DFT results

Q: What does GGA-PBE give for a film, in (001) orientation, of MgO (roughly 8 angstroms thick)?
A: The ionization energy is 5.16 eV.

Q: What does GGA-PBEsol give for a (1 0 0)-oriented surface of AgCuS (space group Cmcm, No. 63) (5.8 Å thin film)?
A: The ionization energy is 5.45 eV.

Experimentally, MgTe (P63mc) has a band gap of 3.49 eV (β, wurtzite, direct).
Task: estimate the GLLB-SC result for wurtzite MgTe (space group P63mc).
Answer: calculated min. direct gap 4.431 eV

Q: What does GGA-PBEsol give for HfZrGe2O8 (space group I-4, No. 82)?
A: The enthalpy of formation is -2.66 eV per atom.

Task: estimate the HSE06@PBE result for a nanosheet of MgPb3I8 (space group P2/m, No. 10) (N = 2 layers).
Answer: calculated band-gap energy 3.16 eV

Q: What does r²SCAN give for Sc2InAlGaN5 (space group C2/m, No. 12) (remark: doubtful: it includes the strain energy of another functional's geometry)?
A: The enthalpy of formation is -1.14 eV per atom.

Q: What does HSE03 give for a (0 1 0)-oriented surface of In2GaSb3 (space group Imm2, No. 44) (13.5 Å thin film)?
A: The CBM depth below vacuum is 3.95 eV.

Q: What does MACE-MPA-0 (machine-learned potential) give for a neutral P interstitial in TaWMo2P4 (space group Cm) (24-atom cell, from the pure elements)?
A: The E_f is 3.88 eV.

Task: estimate the r²SCAN result for a neutral interstitial O atom (O_{i}) in TaSi2 (space group P3212, No. 153) (27 atoms/cell).
Answer: near-Fermi-level density of states (DOS, window half-width ≈ 0.4 eV) 0.264 states/eV per atom

Task: estimate the GGA-PBE result for MnFe2Co (space group P4mm, No. 99).
Answer: calculated band-gap energy 0.00 eV

Task: estimate the HSEsol result for a nanosheet of WSSe.
Answer: calculated largest gap near EF 2.436 eV and calculated energy of the lowest unoccupied state relative to the highest occupied state 2.436 eV

Task: estimate the r²SCAN result for PdAs2 (space group Pa-3).
Answer: near-Fermi-level density of states (DOS, window half-width ≈ 0.4 eV) 0.224 states/eV per atom

Q: What does GGA-PBEsol give for a (0 0 1)-oriented surface of ε-FeSi-type NiSi (6.8 Å thin film) (remark: doubtful: it includes the strain energy of another functional's geometry)?
A: The surface energy is 1.19 J m-2.

Task: estimate the MACE-MPA-0 (machine-learned potential) result for a neutral Y-on-In antisite defect (YIn) in antiperovskite Y3InC (vs. pure elements, 35 atoms/cell).
Answer: E_f 3.34 eV

Measurements on bulk SrS (face-centred cubic, Fm-3m) find a band gap of 4.3 eV.
Q: What does HSE06@PBE give for a (1 1 0)-oriented surface of rocksalt SrS (space group Fm-3m, No. 225) (16.9 Å thin film)?
A: The calculated band-gap energy is 3.17 eV.

In experiments on SnS2 (P-3m1), the ionisation energy is 6.44 eV (single crystal, 300 K, slight surface contamination, possible band bending, XPS).
Task: estimate the HSE06@PBE result for a nanosheet of 4H-SnS2 (N = 3 layers).
Answer: ionization energy 7.22 eV